Compound	Space group	System	Theory	Remark	Result
NaBrF	I4/mmm	-	PBE0	-	computed Eg (direct) 3.089 eV
ZrMoS4	-	two-dimensional crystal	GGA-PBE	-	density of states N(E) averaged over approximately EF ± 0.2 eV 0.596 states/eV per atom
Ge2SnN4	P21/m, #11	-	PET-MAD-S 1.6 (machine-learned potential)	without LO-TO splitting	maximum zone-center phonon frequency (no LO-TO splitting) 893 cm⁻¹
CdSnO2	P21/m, #11	-	vdW-DF-cx	-	heat of formation -1.18 eV/atom